Calculated properties

1. alpha-Al2O3 (R-3c), C on Al's site next to Y on Al's site, charge 0, spin 1/2, about C1 symmetry, nucleus: O with 1 C at 1.38 Å, 2 Al at 1.94 to 2.17 Å and 1 Y at 2.29 Å, 1.38 Å from the atom with the most spin: DD-PBE0 on HSE06 geometries a_iso(¹⁷O) -16.5 MHz, A_dip(¹⁷O) (A∥ = A_iso + 2A_dip) -14.7 MHz, ¹⁷O quadrupole coupling constant -9.26 MHz, Voronoi atomic spin population ρ 0.073 electrons
2. α-quartz SiO2 (P3221), Ge on Si's site next to interstitial K, charge 0, spin 1/2, about C1 symmetry, nucleus: O with 1 Si at 1.59 Å, 1 Ge at 1.90 Å and 1 K at 2.56 Å, 1.9 Å from the atom with the most spin: PBEsol on HSE06 geometries (remark: this charge is never the stable one) a_iso(¹⁷O) -141 MHz, A_dip(¹⁷O) (A∥ = A_iso + 2A_dip) -25.1 MHz, ¹⁷O quadrupole coupling constant -4.18 MHz, Voronoi atomic spin population ρ 0.168 electrons
3. wurtzite ZnO (P63mc), N on O's site next to Na on Zn's site, charge -1, spin 1/2, about C3v symmetry, nucleus: O with 3 Zn at 1.91 to 1.92 Å and 1 Na at 2.17 Å, 3.6 Å from the atom with the most spin, mean of 3 alike: r²SCAN on HSE06 geometries (remark: in a test radical the isotropic part was over 25% off the all-electron value) a_iso(¹⁷O) -0.52 MHz, A_dip(¹⁷O) (A∥ = A_iso + 2A_dip) -0.94 MHz
4. monoclinic HfO2 (P21/c), Si_{Hf}-In_{Hf} complex, charge 0, spin 1/2, about C1 symmetry, nucleus: O with 1 O at 2.10 Å and 3 Hf at 2.10 to 2.16 Å, 2.1 Å from the atom with the most spin: PBEsol on HSE06 geometries (remark: a lower, rearranged state exists) a_iso(¹⁷O) -54.5 MHz, A_dip(¹⁷O) (A∥ = A_iso + 2A_dip) -68.2 MHz, ¹⁷O quadrupole coupling constant -5.39 MHz, Voronoi atomic spin population ρ 0.427 electrons
5. baddeleyite (ZrO2), F_{i}-Cl_{O} complex, charge -1, spin 1/2, on the O site with 3 Zr at a mean 2.09 Å, about C1 symmetry, nucleus: O with 4 Zr at 2.12 to 2.27 Å, 2.12 Å from the atom with the most spin: DD-PBE0 on HSE06 geometries a_iso(¹⁷O) 1.26 MHz, A_dip(¹⁷O) (A∥ = A_iso + 2A_dip) -6.24 MHz, ¹⁷O quadrupole coupling constant -0.46 MHz, Voronoi atomic spin population ρ 0.065 electrons
6. β-Ga2O3, Ga_{i}-Mg_{Ga} complex, charge +1, spin 1/2, on the Ga site with 6 O at a mean 2.00 Å, about C1 symmetry, nucleus: O with 3 Ga at 1.85 to 1.97 Å, 2.94 Å from the atom with the most spin: DD-PBE0 on HSE06 geometries (remark: this charge is never the stable one) a_iso(¹⁷O) -85.9 MHz, A_dip(¹⁷O) (A∥ = A_iso + 2A_dip) -12.7 MHz, ¹⁷O quadrupole coupling constant 5.85 MHz, Voronoi atomic spin population ρ 0.084 electrons
7. MgO (Fm-3m), Ga on Mg's site next to Ti on Mg's site, charge 0, spin 1/2, about C2v symmetry, nucleus: O with 5 Mg at 2.01 to 2.16 Å and 1 Ga at 2.24 Å, 3.5 Å from the atom with the most spin, mean of 2 alike: r²SCAN on HSE06 geometries (remark: this charge is never the stable one; in a test radical the isotropic part was over 25% off the all-electron value) a_iso(¹⁷O) 11.5 MHz, A_dip(¹⁷O) (A∥ = A_iso + 2A_dip) 1.43 MHz
8. ZrHfO4 (Pc), Ta_{Hf}-Al_{Hf} complex, polar orthorhombic phase, Hf and Zr in alternate (001) planes, charge +1, spin 1/2, about C1 symmetry, nucleus: O with 2 Hf at 2.02 to 2.22 Å and 1 Zr at 2.15 Å, 2.68 Å from the atom with the most spin: r²SCAN on HSE06 geometries (remark: in a test radical the isotropic part was over 25% off the all-electron value) a_iso(¹⁷O) -14.5 MHz, A_dip(¹⁷O) (A∥ = A_iso + 2A_dip) -11.6 MHz
9. rutile TiO2 (P42/mnm), Cr_{Ti} center, charge 0, spin 1, about C2 symmetry, nucleus: O with 2 Ti at 1.93 to 1.96 Å and 1 Cr at 1.94 Å, 1.94 Å from the atom with the most spin, mean of 2 alike: DD-PBE0 on HSE06 geometries a_iso(¹⁷O) 1.93 MHz, A_dip(¹⁷O) (A∥ = A_iso + 2A_dip) 1.77 MHz, ¹⁷O quadrupole coupling constant -2.49 MHz, Voronoi atomic spin population ρ 0.013 electrons
10. ZnGaInO4 (P2/m), Li_{Zn}-Li_{Zn} complex, Ga and Zn ordered in rows, charge -1, spin 1/2, about Cs symmetry, nucleus: O with 1 Li at 1.95 Å and 3 In at 2.12 to 2.14 Å, 2.87 Å from the atom with the most spin, mean of 2 alike: DD-PBE0 on HSE06 geometries a_iso(¹⁷O) -4.54 MHz, A_dip(¹⁷O) (A∥ = A_iso + 2A_dip) -4.00 MHz, ¹⁷O quadrupole coupling constant 2.84 MHz, Voronoi atomic spin population ρ 0.021 electrons
11. α-quartz GeO2, P_{Ge}-Hf_{Ge} complex, charge 0, spin 1/2, about C1 symmetry, nucleus: O with 2 Ge at 1.73 to 1.77 Å, 1.77 Å from the atom with the most spin: PBEsol on HSE06 geometries (remark: this charge is never the stable one) a_iso(¹⁷O) -101 MHz, A_dip(¹⁷O) (A∥ = A_iso + 2A_dip) -11.9 MHz, ¹⁷O quadrupole coupling constant -7.35 MHz, Voronoi atomic spin population ρ 0.083 electrons
12. cubic Y2O3 (Ia-3), V_{O}-Zr_{Y} complex, charge 0, spin 1/2, on the Y site with 6 O at a mean 2.28 Å, about C1 symmetry, nucleus: O with 4 Y at 2.23 to 2.30 Å, 4.28 Å from the atom with the most spin: PBEsol on HSE06 geometries a_iso(¹⁷O) -4.90 MHz, A_dip(¹⁷O) (A∥ = A_iso + 2A_dip) -2.19 MHz, ¹⁷O quadrupole coupling constant -0.83 MHz, Voronoi atomic spin population ρ 0.038 electrons